compound, case, functional, remark, effective coordination number averaged over Zr sites, avg. bond length (Zr) [Å], mean QTAIM charge of Zr [e], average change in host bond vectors far from the dopant sites [Å]
polar o-phase (Pca21) HfO₂ (001) film with 6 layers of metal ions and vacuum on both sides, "zirconium substituted for hafnium in the surface cation layer on the positive polar side, 1 per 52 Å² (1×2) cell, each cell with 2 OH⁻ added on the positive side and 2 H⁺ on the negative, polar axis along c", r2SCAN+rVV10, not checked against measurements, 4.5, 2.030, 2.59, 0.00